Crystal & Space group & Case & Method & Remark & Work function Φ [eV] \\
\hline
1T-titanium diselenide & - & nanosheet, number of layers: 2 & rev-vdW-DF2 & - & 5.5 \\
Ge2WCrTe6 & R3, No. 146 & nanosheet, number of layers: 2 & vdW-DF-cx & doubtful & 4.5 \\
CoCuAl2 & P4/mmm & (110) surface, 6.1 Å film & vdW-DF-cx & - & 4.8 \\
HfTaS2Te2 & P2/m & sheet, 2 layers & PBE+D3(BJ) & - & 4.7 \\